According to HSE06 hybrid DFT, AgAuZr2 in I4/mmm has a formation energy of -0.20 eV atom⁻¹.
At the SCAN+rVV10 level, AsInO3 in Pna21 (remark: doubtful: it includes the strain energy of another functional's geometry) shows a formation energy of -1.57 eV atom⁻¹.
According to BEEF-vdW, CdTi2 in I4/mmm has a formation energy of -0.04 eV atom⁻¹.
According to DFT-LDA, InGeSb in Cm has a formation energy of 0.20 eV atom⁻¹.
According to r2SCAN meta-GGA, CdAsP in I212121 has a formation energy of -0.15 eV atom⁻¹.
At the HSE06 hybrid DFT level, ScPt2Ga in P4/mmm shows a formation energy of -1.12 eV atom⁻¹.
According to DFT-LDA, CdZnCsBO3Cl2 in R3 has a formation energy of -1.91 eV atom⁻¹.
At the WC level, LiKTe in Pnma (remark: doubtful: it includes the strain energy of another functional's geometry) shows a formation energy of -1.05 eV atom⁻¹.
According to DFT (PBEsol), LaPd2GeSi in I4mm has a formation energy of -0.94 eV atom⁻¹.
At the r2SCAN meta-GGA level, AgMg2InO4 in I-42m shows a formation energy of -1.91 eV atom⁻¹.
At the r2SCAN meta-GGA level, AlCu2V in Fm-3m shows a formation energy of -0.09 eV atom⁻¹.
According to r2SCAN meta-GGA, AlGaLa in Amm2 has a formation energy of -0.70 eV atom⁻¹.